First-principles data

Calculations on ordered NaAl₀.₅Ga₀.₅Te₂ [Pc] with PBEsol yield a conduction-band effective mass of 0.22 m0.
With r2SCAN, we obtain for GaIn₂N₃ [Imm2] a conduction-band effective mass of 0.05 m0.